[WC] rhombohedral YKS2 in R-3m, no. 166 (remark: without LO-TO splitting): top optical phonon = 273 cm-1
[SevenNet-0 (machine-learned potential)] tetragonal AlCa2N4 in I4/mmm, no. 139: volume = 13 Å³/atom
[DFT (r2SCAN)] orthorhombic SnNb2Zr2Ge in Cmcm, no. 63: energy of formation = -0.6 eV/atom
[HSE06+BSE] tetragonal InAlO2 in I4mm, no. 107, +1% uniaxial strain along [110]: refractive index at 589 nm with excitons = 2.485